DFT results

trigonal BaTa3Zn5 [No. 164] by r2SCAN (remark: the magnetic order is undecided) → maximum magnetic moment on an individual atom 0.12 μB, magnetic polarization J 0.00 T, spin polarization ratio at the Fermi energy (absolute value) 4 %
Ru2VO4F2 [Cmmm] by r²SCAN+U (remark: the magnetic order is undecided) → maximum magnetic moment on an individual atom 2.15 μB, magnetic polarization J 0.29 T, spin polarization ratio at the Fermi energy (absolute value) 29 %, energy of the lowest non-ferromagnetic order relative to the ferromagnetic state -16 meV per magnetic atom
monoclinic La2ZnNiS6 [No. 4] by r²SCAN+rVV10 → maximum magnetic moment on an individual atom 1.39 μB, magnetic polarization J 0.00 T, energy of the lowest non-ferromagnetic order relative to the ferromagnetic state -23 meV per magnetic atom
rhombohedral Ni2Rh2O5 [No. 166] by r²SCAN+U → maximum magnetic moment on an individual atom 1.66 μB, magnetic polarization J 0.00 T, energy of the lowest non-ferromagnetic order relative to the ferromagnetic state -50 meV per magnetic atom
monoclinic Ba6Si [No. 14] by r2SCAN → maximum magnetic moment on an individual atom 0.22 μB, magnetic polarization J 0.02 T, spin polarization ratio at the Fermi energy (absolute value) 23 %
monoclinic YMnBO5 [No. 15] by r²SCAN+U → maximum magnetic moment on an individual atom 2.43 μB, magnetic polarization J 0.00 T, energy of the lowest non-ferromagnetic order relative to the ferromagnetic state -33 meV per magnetic atom
monoclinic NaGd4H3Br8 [No. 6] by r2SCAN → maximum magnetic moment on an individual atom 6.93 μB, magnetic polarization J 0.00 T, energy of the lowest non-ferromagnetic order relative to the ferromagnetic state -23 meV per magnetic atom
ZrWO4 [P2/c] by r2SCAN → maximum magnetic moment on an individual atom 0.77 μB, magnetic polarization J 0.00 T, energy of the lowest non-ferromagnetic order relative to the ferromagnetic state -6 meV per magnetic atom
hexagonal FeIn2Se3S [No. 194] by r²SCAN+rVV10 → maximum magnetic moment on an individual atom 3.33 μB, magnetic polarization J 0.00 T, spin polarization ratio at the Fermi energy (absolute value) 0.00 %, energy of the lowest non-ferromagnetic order relative to the ferromagnetic state -147 meV per magnetic atom
hexagonal NiMoN2 [No. 194] by r2SCAN → maximum magnetic moment on an individual atom 1.37 μB, magnetic polarization J 0.00 T, spin polarization ratio at the Fermi energy (absolute value) 0.00 %, energy of the lowest non-ferromagnetic order relative to the ferromagnetic state -113.7 meV per magnetic atom
Ni2FeNbO6 [R3] by r²SCAN+U → maximum magnetic moment on an individual atom 3.91 μB, magnetic polarization J 0.00 T, energy of the lowest non-ferromagnetic order relative to the ferromagnetic state -33 meV per magnetic atom
orthorhombic GdIn3O6 [No. 19] by r2SCAN (remark: the magnetic order is undecided) → maximum magnetic moment on an individual atom 6.87 μB, magnetic polarization J 0.00 T, energy of the lowest non-ferromagnetic order relative to the ferromagnetic state 0.0 meV per magnetic atom
Y2RhSb [Pnma] by r2SCAN → maximum magnetic moment on an individual atom 0.07 μB, magnetic polarization J 0.05 T, spin polarization ratio at the Fermi energy (absolute value) 9 %
LiV3O4 [I4132] by r2SCAN → maximum magnetic moment on an individual atom 1.94 μB, magnetic polarization J 0.00 T, spin polarization ratio at the Fermi energy (absolute value) 0.00 %, energy of the lowest non-ferromagnetic order relative to the ferromagnetic state -260.8 meV per magnetic atom
Co13Ir4B2 [Cmmm] by r2SCAN → maximum magnetic moment on an individual atom 2.10 μB, magnetic polarization J 1.47 T, spin polarization ratio at the Fermi energy (absolute value) 56 %, energy of the lowest non-ferromagnetic order relative to the ferromagnetic state 89 meV per magnetic atom
monoclinic NbCo3P2 [No. 11] by r²SCAN+rVV10 → maximum magnetic moment on an individual atom 1.30 μB, magnetic polarization J 0.00 T, spin polarization ratio at the Fermi energy (absolute value) 0.00 %, energy of the lowest non-ferromagnetic order relative to the ferromagnetic state -47 meV per magnetic atom
tetragonal Mn3Ir5Al4 [No. 99] by r2SCAN → maximum magnetic moment on an individual atom 3.73 μB, magnetic polarization J 0.00 T, spin polarization ratio at the Fermi energy (absolute value) 0.00 %, energy of the lowest non-ferromagnetic order relative to the ferromagnetic state -110.3 meV per magnetic atom
tetragonal V2SbO6 [No. 136] by r²SCANh → maximum magnetic moment on an individual atom 1.48 μB, magnetic polarization J 0.00 T, energy of the lowest non-ferromagnetic order relative to the ferromagnetic state -4 meV per magnetic atom
rhombohedral CrTiN2 [No. 166] by r2SCAN → maximum magnetic moment on an individual atom 2.23 μB, magnetic polarization J 0.65 T, spin polarization ratio at the Fermi energy (absolute value) 81 %, energy of the lowest non-ferromagnetic order relative to the ferromagnetic state 132 meV per magnetic atom
orthorhombic NiZrO3 [No. 62] by r²SCAN+U → maximum magnetic moment on an individual atom 1.65 μB, magnetic polarization J 0.00 T, energy of the lowest non-ferromagnetic order relative to the ferromagnetic state -36.9 meV per magnetic atom
triclinic Co2Zr2TaN5 [No. 1] by r2SCAN (remark: the magnetic order is undecided) → maximum magnetic moment on an individual atom 2.04 μB, magnetic polarization J 0.18 T, spin polarization ratio at the Fermi energy (absolute value) 50 %
monoclinic Cu2VO3 [No. 12] by r²SCAN+U → maximum magnetic moment on an individual atom 1.22 μB, magnetic polarization J 0.17 T, spin polarization ratio at the Fermi energy (absolute value) 100 %
tetragonal VPd6Te2 [No. 107] by r2SCAN → maximum magnetic moment on an individual atom 1.72 μB, magnetic polarization J 0.00 T, spin polarization ratio at the Fermi energy (absolute value) 0.00 %, energy of the lowest non-ferromagnetic order relative to the ferromagnetic state -21 meV per magnetic atom
tetragonal Cs2CuF6 [No. 139] by r2SCAN (remark: the magnetic order is undecided) → maximum magnetic moment on an individual atom 0.52 μB, magnetic polarization J 0.07 T, energy of the lowest non-ferromagnetic order relative to the ferromagnetic state 0.0 meV per magnetic atom
tetragonal Ag3ZrNbS5 [No. 99] by r²SCAN+rVV10 → maximum magnetic moment on an individual atom 0.75 μB, magnetic polarization J 0.00 T, spin polarization ratio at the Fermi energy (absolute value) 0.00 %, energy of the lowest non-ferromagnetic order relative to the ferromagnetic state -48 meV per magnetic atom
monoclinic Ag2IrWO6 [No. 11] by r2SCAN → maximum magnetic moment on an individual atom 0.31 μB, magnetic polarization J 0.00 T, energy of the lowest non-ferromagnetic order relative to the ferromagnetic state -34 meV per magnetic atom
rhombohedral FeF3 [No. 167] by HSE06 → maximum magnetic moment on an individual atom 4.12 μB, magnetic polarization J 0.00 T, energy of the lowest non-ferromagnetic order relative to the ferromagnetic state -142 meV per magnetic atom [observed: ordered moment = 4.45 μB (rhombohedral, for Fe, neutron diffraction), saturation magnetisation = 0.004 T (300 K)]
MnCu4C2S2 [P-1] by r²SCAN+rVV10 → maximum magnetic moment on an individual atom 4.14 μB, magnetic polarization J 0.00 T, spin polarization ratio at the Fermi energy (absolute value) 0.00 %, energy of the lowest non-ferromagnetic order relative to the ferromagnetic state -160 meV per magnetic atom
Ni2Al2O5 [Pmma] by r²SCAN+U+rVV10 → maximum magnetic moment on an individual atom 1.67 μB, magnetic polarization J 0.00 T, energy of the lowest non-ferromagnetic order relative to the ferromagnetic state -92 meV per magnetic atom
trigonal Co3WN5 [No. 156] by r2SCAN → maximum magnetic moment on an individual atom 2.24 μB, magnetic polarization J 0.00 T, spin polarization ratio at the Fermi energy (absolute value) 0.00 %, energy of the lowest non-ferromagnetic order relative to the ferromagnetic state -31 meV per magnetic atom
monoclinic NbWO5 [No. 10] by r²SCAN+U → maximum magnetic moment on an individual atom 0.55 μB, magnetic polarization J 0.00 T, spin polarization ratio at the Fermi energy (absolute value) 0.00 %, energy of the lowest non-ferromagnetic order relative to the ferromagnetic state -6.5 meV per magnetic atom
Nb12CrGa5C6 [P-62m] by r2SCAN → maximum magnetic moment on an individual atom 3.37 μB, magnetic polarization J 0.00 T, spin polarization ratio at the Fermi energy (absolute value) 0.00 %, energy of the lowest non-ferromagnetic order relative to the ferromagnetic state -22 meV per magnetic atom